DFT results

WC run on monoclinic HfO2 (P21/c) finished: CBM effective mass = 1.43 m_0
RPBE run on TiSn3O6 (P4/mmm) (remark: doubtful) finished: CBM effective mass = 0.74 m_0